{"formula": "Sr2MgZn3Ga4", "sg": "#115", "xc": "r2SCAN", "absorption of a small sphere in water (400 to 700 nm) [μm²/μm³]": 18, "absorption of a small sphere in water (700 to 1350 nm) [μm²/μm³]": 6.1}
{"formula": "Sc2Zr3NbN6", "sg": "#12", "xc": "r2SCAN", "absorption of a small sphere in water (400 to 700 nm) [μm²/μm³]": 53, "absorption of a small sphere in water (700 to 1350 nm) [μm²/μm³]": 2.1}
{"formula": "HfNi5Si", "sg": "#123", "xc": "r2SCAN", "absorption of a small sphere in water (400 to 700 nm) [μm²/μm³]": 12, "absorption of a small sphere in water (700 to 1350 nm) [μm²/μm³]": 2.5}
{"formula": "W2Ir9Pd", "sg": "#123", "xc": "r2SCAN", "absorption of a small sphere in water (400 to 700 nm) [μm²/μm³]": 7.2, "absorption of a small sphere in water (700 to 1350 nm) [μm²/μm³]": 2.5}
{"formula": "pyrite-type palladium diantimonide", "xc": "r2SCAN", "absorption of a small sphere in water (400 to 700 nm) [μm²/μm³]": 9.4, "absorption of a small sphere in water (700 to 1350 nm) [μm²/μm³]": 2.7}
{"formula": "ZrRh", "sg": "Cmcm", "xc": "r2SCAN", "absorption of a small sphere in water (400 to 700 nm) [μm²/μm³]": 13, "absorption of a small sphere in water (700 to 1350 nm) [μm²/μm³]": 5.2}
{"formula": "MgCrB4", "sg": "P6/mmm", "xc": "r2SCAN", "absorption of a small sphere in water (400 to 700 nm) [μm²/μm³]": 14, "absorption of a small sphere in water (700 to 1350 nm) [μm²/μm³]": 5.2}
{"formula": "La3AgAu3", "sg": "#44", "xc": "r2SCAN", "absorption of a small sphere in water (400 to 700 nm) [μm²/μm³]": 30, "absorption of a small sphere in water (700 to 1350 nm) [μm²/μm³]": 5.5}